Q: What does RPBE give for tantalum trialuminide [I4/mmm, No. 139] (D0₂₂, compression along [100] with every stress except the axial one relaxed)?
A: The compressive Cauchy stress at a compressive strain of 0.8% is 1.62 GPa, the compressive Cauchy stress at a compressive strain of 2% is 4.07 GPa, the compressive Cauchy stress at a compressive strain of 4% is 8.12 GPa, the compressive Cauchy stress at a compressive strain of 6% is 12.1 GPa, the compressive Cauchy stress at a compressive strain of 8% is 15.5 GPa and the compressive Cauchy stress at a compressive strain of 10% is 17.7 GPa.